wurtzite BeO (P63mc), C on Be's site, charge -2, C relaxed off the site, like an interstitial beside a vacancy, no free-carrier scattering, 1e20 defects/cm³ by r²SCAN + T-matrix and Boltzmann transport (remark: this method missed its lab check on dopants that give free carriers; the defect's scattering is probably a little low) -> mode-averaged phonon-defect scattering rate at ν = 3 THz 4.9 ns⁻¹, mode-averaged phonon-defect scattering rate at ν = 4 THz 25 ns⁻¹, mode-averaged phonon-defect scattering rate at ν = 6 THz 260 ns⁻¹, mode-averaged phonon-defect scattering rate at ν = 8 THz 220 ns⁻¹, mode-averaged phonon-defect scattering rate at ν = 12 THz 200 ns⁻¹, mode-averaged phonon-defect scattering rate at ν = 16 THz 210 ns⁻¹
zinc-blende ZnSe, Ge(Zn), N_defect = 1E+20 cm-3, zero defect charge by r²SCAN + T-matrix and Boltzmann transport (remark: this method missed its lab check) -> mode-averaged phonon-defect scattering rate at ν = 0.5 THz 0.92 ns⁻¹, mode-averaged phonon-defect scattering rate at ν = 1 THz 110 ns⁻¹, mode-averaged phonon-defect scattering rate at ν = 1.5 THz 75 ns⁻¹, mode-averaged phonon-defect scattering rate at ν = 2 THz 48 ns⁻¹, mode-averaged phonon-defect scattering rate at ν = 3 THz 27 ns⁻¹
zinc-blende BP (F-43m), interstitial Ta, charge +1, no free-carrier scattering, 1e20 defects/cm³ by HSE06 (partly with r²SCAN force constants) + T-matrix and Boltzmann transport (remark: the same calculation in r2SCAN missed its lab check on dopants that give free carriers; from a small supercell, whose images affect the defect strongly) -> mode-averaged phonon-defect scattering rate at ν = 1.5 THz 2.8 ns⁻¹, mode-averaged phonon-defect scattering rate at ν = 2 THz 12 ns⁻¹, mode-averaged phonon-defect scattering rate at ν = 3 THz 320 ns⁻¹, mode-averaged phonon-defect scattering rate at ν = 4 THz 500 ns⁻¹, mode-averaged phonon-defect scattering rate at ν = 6 THz 230 ns⁻¹, mode-averaged phonon-defect scattering rate at ν = 8 THz 260 ns⁻¹
4H-silicon carbide, K(C), 4H structure, defect on C_h with net charge +1 and 2 unpaired electrons, carrier scattering not included, 1e20 defects per cm³ by HSE06 (partly with r²SCAN force constants) + T-matrix and Boltzmann transport (remark: the same calculation in r2SCAN missed its lab check on dopants that give free carriers; the defect's scattering is probably a little low; leaves out scattering by the defect's spin or reorientation; from a small supercell, whose images affect the defect strongly) -> mode-averaged phonon-defect scattering rate at ν = 2 THz 0.67 ns⁻¹, mode-averaged phonon-defect scattering rate at ν = 3 THz 9.5 ns⁻¹, mode-averaged phonon-defect scattering rate at ν = 4 THz 530 ns⁻¹, mode-averaged phonon-defect scattering rate at ν = 6 THz 45 ns⁻¹, mode-averaged phonon-defect scattering rate at ν = 8 THz 110 ns⁻¹, mode-averaged phonon-defect scattering rate at ν = 12 THz 160 ns⁻¹
zinc-blende indium arsenide, Co(In), defect charge -1, spin moment 3 μB, concentration 1·10²⁰ cm⁻³, neglecting scattering by free electrons and holes by PBEsol (partly with r²SCAN force constants) + T-matrix and Boltzmann transport (remark: the same calculation in r2SCAN missed its lab check on dopants that give free carriers; the defect's scattering is probably a little low; leaves out scattering by the defect's spin or reorientation; the host's gap nearly or wholly closes in this functional) -> mode-averaged phonon-defect scattering rate at ν = 0.5 THz 0.068 ns⁻¹, mode-averaged phonon-defect scattering rate at ν = 1 THz 2.5 ns⁻¹, mode-averaged phonon-defect scattering rate at ν = 1.5 THz 33 ns⁻¹, mode-averaged phonon-defect scattering rate at ν = 2 THz 54 ns⁻¹
diamond-cubic germanium, Te(Ge), q = +1, S = 1/2, n_def = 1 × 10²⁰ cm⁻³, no scattering by free electrons or holes by r²SCAN + T-matrix and Boltzmann transport (remark: this method missed its lab check on dopants that give free carriers; leaves out scattering by the defect's spin or reorientation; sensitive to a small gap between the defect's levels) -> mode-averaged phonon-defect scattering rate at ν = 0.5 THz 0.056 ns⁻¹, mode-averaged phonon-defect scattering rate at ν = 1 THz 1.1 ns⁻¹, mode-averaged phonon-defect scattering rate at ν = 1.5 THz 14 ns⁻¹, mode-averaged phonon-defect scattering rate at ν = 2 THz 74 ns⁻¹, mode-averaged phonon-defect scattering rate at ν = 3 THz 36 ns⁻¹, mode-averaged phonon-defect scattering rate at ν = 4 THz 24 ns⁻¹
c-boron arsenide, Y(B), q = +2, Y relaxed off-site, no electron–phonon scattering, defect density 1e20 cm⁻³ by HSE06 (partly with r²SCAN force constants) + T-matrix and Boltzmann transport (remark: the same calculation in r2SCAN missed its lab check on dopants that give free carriers; rough, as its electronic state depends on the k-points; the force constants are rough) -> mode-averaged phonon-defect scattering rate at ν = 1.5 THz 9.1 ns⁻¹, mode-averaged phonon-defect scattering rate at ν = 2 THz 380 ns⁻¹, mode-averaged phonon-defect scattering rate at ν = 3 THz 79 ns⁻¹, mode-averaged phonon-defect scattering rate at ν = 4 THz 140 ns⁻¹, mode-averaged phonon-defect scattering rate at ν = 6 THz 110 ns⁻¹, mode-averaged phonon-defect scattering rate at ν = 8 THz 120 ns⁻¹